Calculated properties

indium orthotantalate (InTaO₄) in Cmcm, (001) in-plane biaxial strain of -2.4%, no out-of-plane cell relaxation by HSE -> mean electron effective mass 0.55 electron masses
CsSrCO₃F in P-6m2, -2% isotropic strain within the (11-20) plane by HSE -> mean electron effective mass 0.52 electron masses
C₂H₁₂Ga₂N₂ in P2₁/c, under 8 GPa pressure by r2SCAN+D3(BJ) (remark: doubtful) -> mean electron effective mass 1.17 electron masses
α-SnSe in Pnma, -0.75% uniaxial strain along [001] by r2SCAN+rVV10 -> mean electron effective mass 0.21 electron masses